We ran r2SCAN+rVV10 on Ag<sub>3</sub>Bi<sub>3</sub>NiSc (I4/mmm, no. 139) and found that its ΔE<sub>f</sub> is -0.05 eV atom⁻¹.
We ran r2SCAN+rVV10 on the Bi<sub>6</sub>O<sub>19</sub>Sr<sub>4</sub>(1 1 0) surface (I23, no. 197) and found that its ionization potential (IP) is 4.78 eV.
We ran r²SCAN on Hf<sub>2</sub>O<sub>5</sub>Zn (Cmc2<sub>1</sub>, no. 36) and found that its cell volume per atom is 11.4 Å³ per atom.
We ran HSE on KMoO<sub>2</sub> (R-3m, no. 166) and found that its net magnetic moment μ is 0.00 μ_B/atom.
When Fe<sub>2</sub>MgSe<sub>4</sub> (P222, no. 16) is calculated with r2SCAN+rVV10, the maximum local magnetic moment is 3.31 μ_B and the μ<sub>0M</sub> is 0.00 T.
When ordered MnGa<sub>0.5</sub>Al<sub>0.5</sub> (P4/mmm, no. 123) is calculated with r²SCAN, the volumetric mass density is 6.14 g/cm3, the decomposition energy ΔE<sub>d</sub> (compound minus competing phases) is -2 meV/atom, the cohesive energy per atom is 3.51 eV atom⁻¹ and the D(E<sub>F</sub>) is 0.33 per eV per atom.
When Th4CoC3 (Pm-3m) is calculated with r²SCAN, the ΔE<sub>f</sub> is -0.25 eV atom⁻¹.
We ran r2SCAN+rVV10 on Ir<sub>2</sub>O<sub>6</sub>Sn (Pmn2<sub>1</sub>, no. 31) (remark: the magnetic order is undecided) and found that its net magnetic moment μ is 0.00 μ_B/atom.
When the GaMn<sub>3</sub>Sn<sub>4</sub>Zr<sub>3</sub>(20-21) surface (P6<sub>3</sub>/mmc, no. 194) is calculated with r²SCAN, the surface energy γ is 1.43 J/m2.
When AlBO<sub>3</sub> (aluminum orthoborate) (C2/c, no. 15) is calculated with r²SCAN, the calculated minimum direct energy gap is 7.36 eV.
When Ca<sub>5</sub>Cr<sub>3</sub>O<sub>13</sub> (P6<sub>3</sub>/m, no. 176) (j: 0.2, double counting: following, bands: pbesol, kelvin: 600) is calculated with PBEsol+DMFT at 600 K with J = 0.2 eV, the magnetic-ion character at the poorer band edge in DMFT, set to 0 if gapless or if a wide band determines the gap is 0.00 %.
We ran r2SCANh on Cu<sub>2</sub>O<sub>4</sub>Si (I4<sub>1</sub>/amd, no. 141) and found that its r2SCANh band gap is 3.19 eV and its E<sub>g</sub>,dir − E<sub>g</sub> (r2SCANh) is 0.04 eV.
When GaLaMg<sub>2</sub>O<sub>5</sub> (Pmc2<sub>1</sub>, no. 26) is calculated with r²SCAN, the cell volume per atom is 11.0 Å³ per atom.
When the alpha-bismuth tantalate(0 1 0) surface is calculated with r²SCAN, the ionization potential (IP) is 5.59 eV.
When Cu<sub>7</sub>Fe<sub>10</sub>O<sub>24</sub>Tc (C2/m, no. 12) is calculated with r²SCAN, the maximum local magnetic moment is 3.80 μ_B, the μ<sub>0M</sub> is 0.00 T and the energy gain of the FM state over the most stable alternative spin configuration is -172 meV per magnetic atom.
When CuPtS<sub>2</sub> (P2<sub>1</sub>, no. 4) is calculated with r2SCAN+rVV10, the cell volume per atom is 17.3 Å³ per atom.
We ran r2SCAN+rVV10 on Nb<sub>2</sub>Se<sub>4</sub>Zn (Pnnm, no. 58) (spin-restricted) and found that its ΔE<sub>f</sub> is -0.91 eV atom⁻¹.
When Rb2B4O7 (P-1) is calculated with r²SCAN, the bulk modulus K is 49 GPa.
When AsCd<sub>3</sub>Cr<sub>8</sub>InS<sub>12</sub>Se<sub>3</sub> (Pm, no. 6) is calculated with r²SCAN, the volumetric mass density is 4.60 g/cm3, the decomposition energy ΔE<sub>d</sub> (compound minus competing phases) is 27 meV/atom and the cohesive energy per atom is 3.75 eV atom⁻¹.
We ran r2SCAN+rVV10 on Ge<sub>5</sub>OSe<sub>4</sub> (P-3, no. 147) and found that its cell volume per atom is 22.0 Å³ per atom.
We ran r2SCAN+U on Ga3VO6 (Cm) and found that its volumetric mass density is 5.53 g/cm3 and its decomposition energy ΔE<sub>d</sub> (compound minus competing phases) is 5 meV/atom.
When Fe<sub>3</sub>GaO<sub>6</sub> (Cm, no. 8) is calculated with r2SCAN+U, the energy lowering from the most stable collinear to a spiral spin structure is 4.4 meV per magnetic atom, the spin-spiral rotation angle per unit length is 256 ° per nm, the spin-spiral wavelength λ is 14 Å and the departure from collinearity between the closest mutually rotated neighbouring moments in the spiral is 79 degrees.
We ran r2SCAN+rVV10 on IrO<sub>5</sub>Sb<sub>2</sub> (P2<sub>1</sub>/c, no. 14) (remark: the magnetic order is undecided) and found that its maximum local magnetic moment is 0.18 μ_B, its μ<sub>0M</sub> is 0.02 T, its absolute DOS spin polarization at E<sub>F</sub> is 28 % and its energy gain of the FM state over the most stable alternative spin configuration is 0.0 meV per magnetic atom.
We ran r²SCAN on Ba3Zr2O6 (I4/mmm) and found that its ΔE<sub>f</sub> is -3.17 eV atom⁻¹.